Simulation summary

Formula  Symmetry  System  Theory  Remark  Result  expt.
C8H9NOS  P-1  at 1.5 GPa  SCAN+rVV10  -  computed energy gap 3.69 eV  -
ZrPdSi  Pnma  +3% biaxial strain in the (001) plane  HISS  -  volume 16.9 Å³ per atom  -
Mn3Co3Ni2 intermetallic  Immm  +3% biaxial strain in the (100) plane  DFT (LDA)  -  DOS near EF (about ±0.2 eV) 1.339 states/eV per atom; spin polarization P close to the Fermi level 19.18 %; maximum local spin moment 2.560 μ_B  -
stannite ZnCu2GeTe4  -  +3.38% shear strain between [001] and [100]  DFT-HSE06  -  computed minimum vertical band gap 0.415 eV  -
Hg3BeS2Se2  R3m  -  DFT-r2SCAN  -  isotropic shear modulus μ (Hill approximation) 15.94 GPa; isotropic Young's modulus in the Voigt–Reuss–Hill (VRH) scheme 43.79 GPa; elastic stiffness constant C11 73.87 GPa; elastic stiffness constant C12 42.71 GPa; elastic stiffness constant C13 45.46 GPa; elastic stiffness constant C33 117.2 GPa  -
W2P3  C2/m  -  DFT-HSE06  -  computed energy gap 0.00 eV  -
AgCuSbO3  Pc  -  BEEF-vdW  -  average electron effective mass 1.97 m_e  -
Ag2Sr2PSb  P-6m2  -  MACE-MPA-0 (machine-learned potential)  -  minimum optical phonon frequency ω_min at the Γ point (imaginary modes negative) 48.33 1/cm  -
mercurous fluoride (HgF)  I4/mmm  -  r²SCAN+D3(BJ)  -  heat of formation -1.35 eV atom⁻¹  formation enthalpy -485.34 kJ/mol for Hg2F2 (298 K)
Fe3Co3Ni intermetallic  I4mm  +2.4% biaxial strain in the (110) plane, other dimensions held  DFT-HSE06  -  computed energy gap 0.00 eV  -
WCu4 intermetallic  I4/m  -  SevenNet-l3i5 (machine-learned potential)  -  isotropic shear modulus μ (Hill approximation) 44.83 GPa; isotropic Young's modulus in the Voigt–Reuss–Hill (VRH) scheme 124.3 GPa; elastic stiffness constant C11 234.8 GPa; elastic stiffness constant C12 147.9 GPa; elastic stiffness constant C13 160.6 GPa; elastic stiffness constant C33 243.9 GPa  -
Lu2Zr2S7  Fd-3m  -  DFT-HSE06  -  computed energy gap 1.31 eV  -
Sn2In6Ag2AuCu5  Fmm2  -1.2% biaxial strain in the (010) plane  PET-OMAD-S (machine-learned potential)  -  energy difference ΔE with respect to the unstrained lattice 1.173 meV/atom; mean in-plane normal stress in the tension-positive convention -0.898 GPa  -
Ba2CoCuN (barium cobalt copper nitride)  P4/mmm  on the lattice of Ba2CoAuN  DFT-HSE06  -  DOS near EF (about ±0.2 eV) 0.325 states/eV per atom  -
Pd4Ag5  Immm  -1.5% biaxial strain in the (100) plane  DFT-HSE06  doubtful  energy difference ΔE with respect to the unstrained lattice 4.339 meV/atom  -
CsKH2Br4  I422  -  SCAN  -  average electron effective mass 0.37 m_e  -
TaFeN4  P21212  -  DFT-HSE06  -  heat of formation 0.16 eV atom⁻¹  -
Rb2GeClBr5  I4mm  -  DFT-HSE06  doubtful  harmonic mean of the directional hole effective masses 1.216 m_e  -
Pd2CaSiP  I4mm  -1% uniaxial strain along [100]  DFT-PBEsol  -  DOS near EF (about ±0.2 eV) 0.454 states/eV per atom; energy difference ΔE with respect to the unstrained lattice 0.732 meV/atom; uniaxial stress σ (positive in tension) -1.346 GPa  -
SbGaS2Se  Cmc21  -  r²SCAN+D3(BJ)  -  computed minimum vertical band gap 1.785 eV  -
In2Ga3As2Bi3  Imm2  +1.5% biaxial strain in the (001) plane, other dimensions held  DFT (LDA)  -  DOS near EF (about ±0.2 eV) 0.114 states/eV per atom  -
AgYSTe  R-3m  on the lattice of YAuSTe  r²SCAN+rVV10  -  harmonic mean of the directional hole effective masses 0.191 m_e  -
MgCu2TiTe4  I-42m  -  PET-OMat-S+D3(BJ) (machine-learned potential)  -  B0 53 GPa  -
carbon monoxide (CO)  Pnma  -  HSE06+D3  -  unit-cell edge length a 7.525 Å; b lattice parameter 5.853 Å; lattice constant c 3.989 Å; mass density 1.059 g cm⁻³; average nearest-neighbor distance ⟨dNN⟩ 1.131 Å  CO (solid): density 1030 kg/m³ (solid cryogen)